Simulation summary

Q: What does TPSS give for Bi$_3$Fe$_4$SbV$_4$ (P$\bar{4}$3m, #215) (remark: doubtful: it includes the strain energy of another functional's geometry)?
A: The formation energy referenced to the F$\bar{4}$3m phases of VFeSb and VFeBi is 3.906 meV per atom.